{"compound": "In5Sb4Bi(100)", "space_group": "Imm2", "system": "t_film = 9.3 Å", "method": "AM05", "remark": "doubtful: it includes the strain energy of another functional's geometry", "specific surface energy [J/m2]": 0.38}
{"compound": "InSbSeTe2", "space_group": "R3m", "system": "isolated sheet, number of layers: 1", "method": "LDA+SOC", "remark": "doubtful", "ionization energy [eV]": 4.68}
{"compound": "Li2Zn2AsP", "space_group": "P-4m2", "method": "r²SCAN", "compression modulus [GPa]": 65}
{"compound": "GeBi2Sb2Te7", "space_group": "P3m1", "system": "Br-on-Te substitution (site 2 of 7), on 1 of 21 sublattice sites", "method": "rev-vdW-DF2", "remark": "doubtful", "substitution energy E_sub [eV]": -0.20}
{"compound": "Al2NP", "space_group": "R3m", "system": "(11-20) surface, 8.6 Å film", "method": "rSCAN", "remark": "doubtful: it includes the strain energy of another functional's geometry", "specific surface energy [J/m2]": 0.50}
{"compound": "Rb4MoSe3S", "space_group": "R3m", "method": "GGA-PBE", "hole effective mass m_h* harmonically averaged over directions [m0]": 2.327, "highest spin moment of any atom [μ_B]": 1.433, "excess enthalpy over a mechanical mixture of P-43m Rb4MoS4 and P-43m Rb4MoSe4 [meV atom⁻¹]": -0.129}
{"compound": "ordered Ta0.5Nb0.5C(11-20)", "space_group": "R-3m", "system": "t_film = 9.5 Å", "method": "GGA-PBEsol", "remark": "doubtful: it includes the strain energy of another functional's geometry", "specific surface energy [J/m2]": 3.51}
{"compound": "MnNiTe2(10-10)", "space_group": "P-3m1", "system": "t_film = 3.5 Å", "method": "WC", "remark": "doubtful: it includes the strain energy of another functional's geometry", "specific surface energy [J/m2]": 0.71}